With PBE0-D3(BJ)/SMD//B3LYP-D4, we obtain for aqueous Y-O scission with HF as the etching species (YCl2(H2O)-OY(OH)2(H2O) cluster for Y2O3) (with 3 extra explicit water molecules and 1 M etchant, route where the new group first attaches to the metal) (remark: this method missed its lab check; includes the metal's uptake of water; the metal may hold too few waters; forms with a further bridge, which can be much lower, were left out) a G_rel of the intermediate after coordination of a new non-water ligand to the metal and before bond cleavage (25 °C, reference: separated reactants) of -127.0 kJ/mol, a ΔG of TS2 vs. separated reactants (Y–O cleavage, 25 °C) of -84.5 kJ/mol and a ΔG of the product complex vs. separated reactants (25 °C) of -100.0 kJ/mol.

With LC-ωPBE-D3(BJ)/SMD//B3LYP-D4, we obtain for aqueous Mo-O scission with F⁻ as the etching species (MoO2(OH)-OMoO2OH cluster for MoO3) (with 3 extra explicit water molecules and 1 M etchant, route where the new group first attaches to the metal) (remark: this method missed its lab check; includes the metal's uptake of water; the metal may hold too few waters; forms with a further bridge, which can be much lower, were left out) a G_rel of the intermediate after coordination of a new non-water ligand to the metal and before bond cleavage (25 °C, reference: separated reactants) of -42.0 kJ/mol, a ΔG‡ of the second TS (Mo–O scission with H transfer, 25 °C) measured from the separated reactants of -10.1 kJ/mol and a ΔG of the product complex vs. separated reactants (25 °C) of -19.3 kJ/mol.

With PBE0-D3(BJ)/SMD//B3LYP-D4, we obtain for the reaction of aqueous OH⁻ and N(CH3)4⁺ with Si(SiH3)2F-H that breaks its Si-H bond (a cluster representing silicon) (associative route in 1 M pre-associated etchant with 3 extra explicit solvent waters) (remark: this method missed its lab check) a Gibbs energy of the addition intermediate at 25 °C measured from the isolated reactants of -17.7 kJ/mol, a ΔG(TS2) vs. separated reactants (Si-H breaks, 2 H transfers, 25 °C) of 19.2 kJ/mol and a ΔG of the product complex vs. separated reactants (25 °C) of -91.7 kJ/mol.